crystal, theory, remark, result
amorphous Sn46Ga29Zn16Hf9 oxide, r2SCAN+rVV10, a learned potential made the glass, density 6.423 g/cm³; Young's modulus 120.842 GPa; mean coordination of the cations 5.329; mean bond length 2.018 Å; formation energy -1.982 eV/atom
non-crystalline Ti0.51Ta0.24Te0.25O2.12, r2SCAN+rVV10, a learned potential made the glass; this method failed its lab check; its conductivities tend to be low, Allen-Feldman thermal conductivity (100 K) 0.384 W/(m K); Allen-Feldman thermal conductivity (150 K) 0.544 W/(m K); Allen-Feldman thermal conductivity (200 K) 0.662 W/(m K); Allen-Feldman thermal conductivity (250 K) 0.747 W/(m K); Allen-Feldman thermal conductivity (400 K) 0.888 W/(m K); Allen-Feldman thermal conductivity (500 K) 0.934 W/(m K)
non-crystalline Al0.59Hf0.41O1.705, r2SCAN+rVV10, a learned potential made the glass, density 6.31 g/cm³
non-crystalline Ge0.2Te0.58Se0.22, r2SCAN+rVV10, a learned potential made the glass; its conductivities tend to be high, Cahill-Pohl minimum thermal conductivity at 300 K 0.24 W/(m K); Cahill-Pohl minimum thermal conductivity at high temperature 0.24 W/(m K); longitudinal speed of sound 2.17 km/s; transverse speed of sound 1.19 km/s
non-crystalline Sn0.41In0.33Al0.26O1.705, r2SCAN with HSE06's shift, a learned potential made the glass, theoretical Tauc gap 2.727 eV; refractive index at 633 nm 1.993
non-crystalline Ti0.91Si0.09O2, r2SCAN+rVV10, a learned potential made the glass, harmonic heat capacity (100 K) 0.239 J/(g K); harmonic heat capacity (150 K) 0.392 J/(g K); harmonic heat capacity (200 K) 0.516 J/(g K); harmonic heat capacity (250 K) 0.611 J/(g K); harmonic heat capacity (300 K) 0.682 J/(g K); harmonic heat capacity (400 K) 0.776 J/(g K)
"non-crystalline HfLaSiBaOxNy (Hf:La:Si:Ba = 58:28:8:6, O:N = 86:14)", r2SCAN+rVV10, a learned potential made the glass, Cahill-Pohl minimum thermal conductivity at 300 K 0.78 W/(m K); Cahill-Pohl minimum thermal conductivity at high temperature 0.85 W/(m K); longitudinal speed of sound 4.50 km/s; transverse speed of sound 2.28 km/s
"non-crystalline B–N–H (43 at.% B, 27 at.% N and 30 at.% H, mass density 2.489 g cm⁻³)", r2SCAN with HSE06's shift, a learned potential made the glass; this method failed a lab check: refractive index, refractive index at 633 nm 2.449